Q: What does r²SCAN give for CaCu₂ [Fd3̄m, cubic]?
A: The energy width of the hyperbolic regime is 0.00 eV, the chroma √(a*² + b*²) is 13, the CIELAB lightness is 84, the CIE a* is 2, the b* component in CIE L*a*b* color space is 13 and the smallest eigenvalue of the plasma frequency tensor is 4.43 eV.

Q: What does r²SCAN+rVV10 give for LiSr3In [Cmcm]?
A: The energy width of the hyperbolic regime is 0.00 eV, the chroma √(a*² + b*²) is 11, the CIELAB lightness is 72, the CIE a* is 11, the b* component in CIE L*a*b* color space is 1 and the smallest eigenvalue of the plasma frequency tensor is 2.16 eV.

Task: estimate the r²SCAN result for TmAu₂ [I4/mmm, tetragonal].
Answer: energy width of the hyperbolic regime 0.00 eV, chroma √(a*² + b*²) 19, CIELAB lightness 80, CIE a* -8, b* component in CIE L*a*b* color space 17 and smallest eigenvalue of the plasma frequency tensor 5.13 eV

Q: What does r²SCAN give for Sc₃SbSe₂ [C2/c, monoclinic]?
A: The energy width of the hyperbolic regime is 0.00 eV, the chroma √(a*² + b*²) is 4, the CIELAB lightness is 61, the CIE a* is -2, the b* component in CIE L*a*b* color space is -4 and the smallest eigenvalue of the plasma frequency tensor is 3.33 eV.

Task: estimate the r²SCAN+rVV10 result for antiperovskite Nd₃InC.
Answer: energy width of the hyperbolic regime 0.00 eV, chroma √(a*² + b*²) 4, CIELAB lightness 75.8, CIE a* 0.00, b* component in CIE L*a*b* color space -4 and smallest eigenvalue of the plasma frequency tensor 1.67 eV

Task: estimate the r²SCAN+rVV10 result for Heusler ScNi₂Sn.
Answer: energy width of the hyperbolic regime 0.00 eV, chroma √(a*² + b*²) 15, CIELAB lightness 72.5, CIE a* 12, b* component in CIE L*a*b* color space 9 and smallest eigenvalue of the plasma frequency tensor 4.02 eV

Q: What does r²SCAN give for tetragonal Mo5Si3 [I4/mcm]?
A: The energy width of the hyperbolic regime is 0.00 eV, the chroma √(a*² + b*²) is 4, the CIELAB lightness is 78, the CIE a* is 2, the b* component in CIE L*a*b* color space is -3 and the smallest eigenvalue of the plasma frequency tensor is 3.27 eV.

Q: What does r²SCAN give for Y₃Ge₃Si₂ [Fdd2, orthorhombic]?
A: The energy width of the hyperbolic regime is 0.00 eV, the chroma √(a*² + b*²) is 3, the CIELAB lightness is 77, the CIE a* is 0.00, the b* component in CIE L*a*b* color space is 3 and the smallest eigenvalue of the plasma frequency tensor is 2.12 eV.

Task: estimate the r²SCAN result for SrY8Co4 [I4/m].
Answer: energy width of the hyperbolic regime 0.00 eV, chroma √(a*² + b*²) 2, CIELAB lightness 82, CIE a* -1, b* component in CIE L*a*b* color space 1 and smallest eigenvalue of the plasma frequency tensor 2.02 eV

Task: estimate the r²SCAN result for ordered ZrIn₀.₈Al₀.₂ [P4/m, tetragonal].
Answer: energy width of the hyperbolic regime 0.00 eV, chroma √(a*² + b*²) 3, CIELAB lightness 73, CIE a* 3, b* component in CIE L*a*b* color space 0.0 and smallest eigenvalue of the plasma frequency tensor 4.04 eV

Task: estimate the r²SCAN result for ordered LaTe₀.₇₅S₀.₂₅ [R3̄m, rhombohedral].
Answer: energy width of the hyperbolic regime 0.00 eV, chroma √(a*² + b*²) 13, CIELAB lightness 51, CIE a* 6, b* component in CIE L*a*b* color space 11 and smallest eigenvalue of the plasma frequency tensor 2.35 eV

Task: estimate the r²SCAN+rVV10 result for Sr₃ZnGa [Cmcm, orthorhombic].
Answer: energy width of the hyperbolic regime 0.00 eV, chroma √(a*² + b*²) 6, CIELAB lightness 82, CIE a* 5, b* component in CIE L*a*b* color space 3 and smallest eigenvalue of the plasma frequency tensor 2.53 eV

Task: estimate the r²SCAN+rVV10 result for LiSr₃Sn [Cmcm, orthorhombic].
Answer: energy width of the hyperbolic regime 0.00 eV, chroma √(a*² + b*²) 4, CIELAB lightness 73, CIE a* 2, b* component in CIE L*a*b* color space 3 and smallest eigenvalue of the plasma frequency tensor 1.93 eV

Task: estimate the r²SCAN result for Fe3Co4Ge2 [P-3m1].
Answer: energy width of the hyperbolic regime 0.00 eV, chroma √(a*² + b*²) 6, CIELAB lightness 79, CIE a* -2, b* component in CIE L*a*b* color space 5 and smallest eigenvalue of the plasma frequency tensor 5.30 eV

Q: What does r²SCAN give for Zr₈N₅ [P4̄m2, tetragonal]?
A: The energy width of the hyperbolic regime is 0.00 eV, the chroma √(a*² + b*²) is 5, the CIELAB lightness is 78, the CIE a* is -1, the b* component in CIE L*a*b* color space is 5 and the smallest eigenvalue of the plasma frequency tensor is 2.81 eV.

Task: estimate the r²SCAN+rVV10 result for Mn₂Pd₆Cu [P4₂/mnm, tetragonal].
Answer: energy width of the hyperbolic regime 0.00 eV, chroma √(a*² + b*²) 1, CIELAB lightness 81, CIE a* 1, b* component in CIE L*a*b* color space 0.0 and smallest eigenvalue of the plasma frequency tensor 3.43 eV

Task: estimate the r²SCAN result for Y₃Ir₂In₃ [P6̄2m, hexagonal].
Answer: energy width of the hyperbolic regime 0.00 eV, chroma √(a*² + b*²) 6, CIELAB lightness 80, CIE a* 0.00, b* component in CIE L*a*b* color space 6 and smallest eigenvalue of the plasma frequency tensor 3.38 eV

Task: estimate the r²SCAN result for Hf₃O [R3̄c, rhombohedral].
Answer: energy width of the hyperbolic regime 0.00 eV, chroma √(a*² + b*²) 4, CIELAB lightness 74, CIE a* 4, b* component in CIE L*a*b* color space -2 and smallest eigenvalue of the plasma frequency tensor 1.85 eV

Task: estimate the r²SCAN result for Zr₂Se₃ [C2/m, monoclinic].
Answer: energy width of the hyperbolic regime 0.00 eV, chroma √(a*² + b*²) 8, CIELAB lightness 55, CIE a* 8, b* component in CIE L*a*b* color space -3 and smallest eigenvalue of the plasma frequency tensor 2.97 eV

Task: estimate the r²SCAN+rVV10 result for NiAs-type ScTe [P63/mmc].
Answer: energy width of the hyperbolic regime 0.00 eV, chroma √(a*² + b*²) 7, CIELAB lightness 54.8, CIE a* 7, b* component in CIE L*a*b* color space -3 and smallest eigenvalue of the plasma frequency tensor 2.76 eV

Q: What does r²SCAN give for La4CO3 [Cmmm]?
A: The energy width of the hyperbolic regime is 0.00 eV, the chroma √(a*² + b*²) is 17, the CIELAB lightness is 56.7, the CIE a* is -2, the b* component in CIE L*a*b* color space is 17 and the smallest eigenvalue of the plasma frequency tensor is 4.63 eV.

Task: estimate the r²SCAN result for La₄ZrN₄ [R3̄m, rhombohedral].
Answer: energy width of the hyperbolic regime 0.00 eV, chroma √(a*² + b*²) 27, CIELAB lightness 50, CIE a* 26, b* component in CIE L*a*b* color space -8 and smallest eigenvalue of the plasma frequency tensor 3.23 eV

Task: estimate the r²SCAN result for Zr3Be2B4 [C2/m].
Answer: energy width of the hyperbolic regime 0.00 eV, chroma √(a*² + b*²) 1, CIELAB lightness 68.4, CIE a* -1, b* component in CIE L*a*b* color space -1 and smallest eigenvalue of the plasma frequency tensor 4.66 eV

Q: What does r²SCAN give for PbNi₂InO₆ [R3, rhombohedral]?
A: The energy width of the hyperbolic regime is 0.00 eV, the chroma √(a*² + b*²) is 1, the CIELAB lightness is 57.1, the CIE a* is 0.00, the b* component in CIE L*a*b* color space is 0.0 and the smallest eigenvalue of the plasma frequency tensor is 2.06 eV.